Relaxed structures from a DFT study of these cases:
- a Si dangling bond (backed by two Si and one O) with added O near the interface of SiO2 on Si0.75Ge0.25(001) strained to Si
- a Si dangling bond (backed by two Si and one O) near the interface of SiO2 on Si0.75Ge0.25(001) strained to Si

They can include metastable forms and reference structures, such as a clean host or a free molecule. Learned potentials proposed many of the starting structures, and made any amorphous part.

A periodic cell (Ge20H5O70Si113, net moment 1 μB), relaxed in HSE06:
208
Lattice="10.8886 0 0 0 10.8886 0 0.5327 0.1803 30.2467" pbc="T T T"
O 2.813 8.234 0.16
O 8.28 2.742 0.284
Si 4.065 3.524 0.352
O 2.448 3.095 0.454
Si 1.681 7.113 0.604
Si 3.956 9.359 0.59
Si 7.189 1.577 0.701
Si 7.547 7.513 0.72
Si 1.582 1.701 0.774
Si 9.409 3.805 0.849
Si 9.315 9.251 0.818
Si 2.856 0.093 1.949
Si 8.311 5.599 1.931
Si 5.62 8.267 1.91
Si 5.562 2.758 2.011
Si 2.798 5.535 1.998
Si 0.141 8.204 2.049
Si 8.273 0.033 2.109
Si 0.041 2.7 2.209
Si 6.915 4.213 3.297
Si 4.236 6.881 3.283
Si 1.496 9.623 3.345
Si 4.21 1.399 3.373
Si 1.47 4.157 3.384
Si 9.684 6.824 3.402
Si 6.859 9.594 3.412
Si 9.603 1.346 3.513
Si 2.86 2.798 4.72
Si 8.264 2.834 4.722
Ge 5.526 5.498 4.74
Si 8.292 8.226 4.716
Si 2.891 8.264 4.678
Ge 5.524 0.048 4.824
Ge 0.114 5.469 4.828
Ge 0.11 10.871 4.832
Ge 1.543 6.906 6.137
Ge 1.504 1.438 6.158
Ge 6.94 1.47 6.168
Si 4.182 4.122 6.151
Si 9.612 4.097 6.183
Ge 6.94 6.876 6.152
Si 9.608 9.519 6.187
Si 4.16 9.552 6.184
Si 8.294 0.045 7.539
Si 5.543 2.805 7.544
Si 2.864 5.492 7.537
Si 8.286 5.471 7.538
Si 5.54 8.224 7.544
Si 11.002 8.207 7.539
Si 2.834 10.925 7.548
Si 10.983 2.763 7.552
Si 4.182 1.431 8.871
Si 9.63 1.404 8.923
Si 1.497 4.11 8.877
Si 6.936 4.12 8.907
Si 9.649 6.833 8.878
Si 4.197 6.862 8.917
Si 1.473 9.557 8.897
Si 6.917 9.576 8.888
Si 8.292 8.201 10.214
Si 2.869 2.783 10.26
Si 8.288 2.778 10.292
Ge 10.997 5.441 10.267
Ge 5.56 5.469 10.299
Si 2.842 8.234 10.276
Ge 5.52 10.948 10.263
Ge 10.987 10.895 10.303
Si 9.59 9.5 11.648
Ge 1.531 1.407 11.675
Ge 6.885 1.444 11.707
Si 4.205 4.096 11.695
Si 9.649 4.094 11.695
Ge 1.508 6.822 11.675
Ge 6.973 6.865 11.69
Si 4.159 9.601 11.674
Si 11.029 2.748 13.037
Si 10.93 8.132 13.009
Si 5.547 8.267 12.985
Si 8.22 10.846 12.988
Si 2.902 5.457 13.069
Si 8.328 5.457 13.085
Si 2.853 10.933 13.127
Si 5.521 2.806 13.16
Si 9.611 1.312 14.244
Si 1.417 9.461 14.311
Si 1.541 4.077 14.399
Si 4.261 6.915 14.358
Si 6.871 9.547 14.419
Si 6.971 4.156 14.488
Si 9.64 6.818 14.489
Si 4.172 1.439 14.559
Si 10.889 10.771 15.587
Si 8.368 2.668 15.682
Si 2.799 8.179 15.69
Ge 11.077 5.422 15.808
Ge 5.763 5.763 15.82
Si 8.256 8.228 15.787
Si 2.998 2.987 15.937
Ge 5.568 10.93 15.896
O 1.052 0.881 16.344
Si 10.065 3.623 16.973
Si 7.293 1.176 17.13
Si 4.192 4.621 17.05
Si 1.804 6.591 17.104
Si 3.958 9.616 17.094
Si 9.401 9.761 17.076
O 2.298 2.644 17.436
Si 0.798 2.014 17.473
Ge 6.941 7.18 17.487
O 3.02 5.627 17.623
O 8.363 10.92 17.623
H 3.033 10.537 17.807
O 5.017 3.996 18.302
H 9.612 4.008 18.32
O 6.797 2.032 18.424
O 1.095 7.234 18.417
O 9.982 8.969 18.39
Si 5.353 8.568 18.602
O 11.218 1.246 18.817
Si 6.298 3.419 19.085
O 7.527 4.483 19.153
O 9.589 6.427 19.172
Si 10.624 7.686 19.152
Si 8.012 6.029 19.374
O 5.931 9.865 19.445
O 4.808 7.525 19.752
Si 10.896 1.247 20.397
O 5.778 3.116 20.565
O 11.037 8.153 20.642
O 9.301 1.183 20.728
Si 5.61 10.423 20.936
O 4.6 0.789 20.975
O 0.617 2.617 20.962
O 7.77 6.329 20.963
O 0.653 10.782 21.03
O 3.205 2.967 21.246
Si 4.668 2.341 21.434
Si 4.599 7.666 21.356
Si 10.871 9.426 21.623
O 6.993 10.935 21.567
O 1.553 4.985 21.67
O 3.079 7.235 21.674
Si 8.556 0.24 21.828
Si 1.746 3.364 21.83
O 4.92 9.205 21.76
O 9.279 9.682 21.795
O 5.57 6.702 22.205
Si 7.048 6.087 22.398
Si 2.369 6.077 22.543
O 6.993 4.514 22.799
O 5.2 2.503 22.953
O 0.64 9.127 23.056
O 8.742 0.885 23.285
O 1.51 2.845 23.335
O 3.501 5.2 23.292
O 7.764 6.872 23.618
O 1.5 6.756 23.708
Si 6.213 3.468 23.771
H 1.945 3.277 24.074
Si 0.67 8.029 24.238
O 7.206 2.525 24.616
O 10.107 7.454 24.561
Si 8.11 1.19 24.73
O 5.362 4.344 24.826
Si 3.956 5.115 24.828
Si 8.609 7.114 24.975
O 7.234 10.797 25.229
O 4.11 6.59 25.445
O 2.784 4.26 25.557
O 1.285 8.686 25.567
O 9.355 1.496 25.707
O 8.081 8.372 25.838
O 8.563 5.781 25.901
H 2.984 10.522 25.915
O 5.552 8.752 26.004
Si 6.986 9.502 26.179
O 0.774 2.766 26.36
Si 4.589 7.594 26.618
Si 2.243 9.468 26.616
Si 10.179 2.284 26.84
Si 2.09 3.57 26.843
O 3.293 8.361 27.216
O 9.322 3.594 27.262
O 5.417 3.926 27.434
Si 8.882 5.151 27.358
O 5.498 1.149 27.534
O 3.19 2.553 27.469
O 5.345 6.647 27.706
O 7.093 10.002 27.723
O 1.363 10.154 27.794
Si 4.745 2.529 27.934
O 1.662 4.746 27.864
O 10.409 1.23 28.041
O 10.148 5.979 27.995
Si 5.892 5.231 28.29
O 7.525 5.258 28.265
Si 6.231 11.042 28.621
Si 11.385 0.188 28.804
Si 0.589 5.496 28.815
O 4.935 2.488 29.53
H 7.747 7.415 29.549
O 5.134 10.208 29.484
O 7.239 0.957 29.603
O 1.381 6.705 29.553
O 1.49 1.091 29.725
O 10.455 10.08 29.677
O 5.205 5.023 29.765
O 10.919 4.421 29.87

A periodic cell (Ge20H5O70Si113, charge -1), relaxed in HSE06:
208
Lattice="10.8886 0 0 0 10.8886 0 0.5327 0.1803 30.2467" pbc="T T T"
O 2.798 8.232 0.183
O 8.279 2.727 0.297
O 2.394 3.033 0.444
Si 3.988 3.724 0.479
Si 3.942 9.348 0.616
Si 7.176 1.575 0.741
Si 1.682 7.09 0.652
Si 7.537 7.492 0.749
Si 1.567 1.661 0.786
Si 9.296 9.232 0.84
Si 9.405 3.79 0.861
Si 2.871 5.425 1.864
Si 5.608 8.246 1.927
Si 2.85 0.076 1.979
Si 5.548 2.757 1.987
Si 8.304 5.575 1.956
Si 0.134 8.195 2.047
Si 8.266 0.021 2.115
Si 10.926 2.678 2.22
Si 4.201 6.828 3.247
Si 1.489 4.162 3.344
Si 6.906 4.172 3.31
Si 4.224 1.396 3.374
Si 9.682 6.814 3.409
Si 1.484 9.604 3.36
Si 6.852 9.581 3.418
Si 9.594 1.331 3.524
Si 2.855 2.794 4.701
Si 8.261 2.818 4.734
Ge 5.513 5.482 4.723
Si 2.891 8.225 4.658
Si 8.286 8.212 4.718
Ge 5.512 0.032 4.828
Ge 0.124 5.439 4.805
Ge 0.105 10.861 4.839
Si 4.176 4.107 6.144
Ge 1.536 6.884 6.128
Ge 6.928 6.856 6.142
Ge 1.507 1.431 6.151
Ge 6.933 1.451 6.172
Si 9.618 4.084 6.177
Si 4.151 9.523 6.173
Si 9.601 9.506 6.19
Si 10.984 2.75 7.549
Si 5.535 2.79 7.54
Si 2.859 5.476 7.532
Si 8.283 5.455 7.528
Si 5.535 8.206 7.539
Si 10.999 8.189 7.532
Si 2.83 10.905 7.536
Si 8.288 10.919 7.542
Si 4.175 1.413 8.864
Si 9.627 1.392 8.92
Si 1.495 4.096 8.876
Si 6.933 4.106 8.901
Si 4.191 6.847 8.914
Si 9.642 6.819 8.872
Si 1.468 9.543 8.89
Si 6.91 9.56 8.886
Si 8.288 8.187 10.211
Si 2.865 2.767 10.256
Si 8.284 2.766 10.288
Ge 10.991 5.428 10.262
Ge 5.557 5.455 10.293
Si 2.837 8.222 10.271
Ge 5.513 10.934 10.26
Ge 10.983 10.882 10.298
Si 9.585 9.489 11.644
Ge 1.526 1.394 11.672
Ge 6.88 1.432 11.703
Si 4.201 4.083 11.69
Si 9.643 4.083 11.693
Ge 1.501 6.811 11.672
Ge 6.967 6.853 11.687
Si 4.153 9.589 11.673
Si 11.025 2.737 13.034
Si 10.924 8.122 13.008
Si 5.542 8.256 12.983
Si 8.216 10.835 12.985
Si 2.898 5.446 13.064
Si 8.322 5.447 13.084
Si 2.847 10.922 13.127
Si 5.516 2.795 13.157
Si 9.605 1.302 14.242
Si 1.41 9.452 14.312
Si 1.537 4.068 14.396
Si 4.255 6.905 14.356
Si 6.864 9.538 14.418
Si 6.964 4.147 14.486
Si 9.631 6.811 14.488
Si 4.166 1.43 14.558
Si 10.881 10.762 15.586
Si 8.362 2.659 15.679
Si 2.795 8.171 15.69
Ge 11.073 5.416 15.803
Ge 5.756 5.754 15.822
Si 8.246 8.219 15.79
Si 2.994 2.981 15.934
Ge 5.563 10.922 15.896
O 1.041 0.87 16.353
Si 10.059 3.619 16.968
Si 7.288 1.171 17.129
Si 4.187 4.613 17.053
Si 1.799 6.583 17.102
Si 3.952 9.61 17.095
Si 9.392 9.754 17.073
O 2.293 2.638 17.435
Si 0.791 2.013 17.469
Ge 6.928 7.176 17.493
O 3.013 5.617 17.627
O 8.357 10.914 17.626
H 3.026 10.531 17.806
O 5.01 3.99 18.31
H 9.609 4.002 18.317
O 6.795 2.029 18.425
O 1.088 7.226 18.416
O 9.976 8.964 18.389
Si 5.337 8.564 18.611
O 11.208 1.261 18.821
Si 6.294 3.415 19.088
O 7.521 4.481 19.158
O 9.582 6.424 19.174
Si 10.619 7.681 19.15
Si 8.004 6.029 19.378
O 5.922 9.857 19.456
O 4.78 7.526 19.761
Si 10.901 1.249 20.402
O 5.784 3.109 20.57
O 11.034 8.15 20.639
O 9.307 1.18 20.741
O 4.613 0.784 20.998
O 0.631 2.608 20.981
O 7.766 6.334 20.966
Si 5.616 10.413 20.951
O 0.665 10.777 21.012
O 3.217 2.96 21.265
Si 4.586 7.659 21.368
Si 4.681 2.338 21.453
Si 10.889 9.425 21.621
O 7.007 10.912 21.572
O 1.56 4.974 21.682
O 3.067 7.234 21.702
Si 8.566 0.238 21.845
O 4.921 9.197 21.773
O 9.301 9.686 21.817
Si 1.759 3.356 21.851
O 5.559 6.687 22.2
Si 7.045 6.092 22.405
Si 2.358 6.07 22.569
O 7.003 4.519 22.804
O 5.22 2.506 22.967
O 0.69 9.133 23.038
O 8.742 0.895 23.295
O 3.488 5.202 23.324
O 1.524 2.836 23.355
O 7.748 6.893 23.62
O 1.455 6.74 23.712
Si 6.224 3.48 23.787
H 1.95 3.263 24.103
Si 0.669 8.046 24.235
O 10.075 7.546 24.533
O 7.224 2.543 24.628
Si 8.121 1.204 24.748
O 5.371 4.362 24.828
Si 3.955 5.117 24.862
Si 8.598 7.147 24.978
O 7.234 10.817 25.235
O 4.099 6.599 25.461
O 2.793 4.247 25.583
O 1.299 8.689 25.556
O 9.375 1.504 25.712
O 8.61 5.798 25.875
O 8.042 8.382 25.856
H 2.959 10.545 25.946
O 5.519 8.791 25.971
Si 6.954 9.527 26.189
O 0.793 2.76 26.393
Si 4.589 7.62 26.621
Si 2.228 9.475 26.634
Si 10.19 2.289 26.861
Si 2.099 3.58 26.889
O 9.337 3.611 27.247
O 3.287 8.376 27.223
Si 8.905 5.173 27.346
O 3.193 2.589 27.544
O 5.389 4.004 27.45
O 5.479 1.227 27.626
O 5.391 6.708 27.691
O 7.038 10.033 27.725
O 1.311 10.132 27.792
O 1.655 4.775 27.874
Si 4.746 2.621 28.041
O 10.164 6.004 27.984
O 10.392 1.228 28.057
O 7.55 5.293 28.231
Si 5.916 5.29 28.315
Si 6.201 0.18 28.662
Si 0.584 5.515 28.837
Si 11.345 11.048 28.823
O 5.105 10.219 29.51
O 7.232 0.939 29.645
O 4.959 2.669 29.617
O 1.363 6.719 29.581
H 7.752 7.401 29.574
O 10.396 10.048 29.669
O 1.46 1.022 29.756
O 5.29 5.141 29.796
O 10.888 4.428 29.866
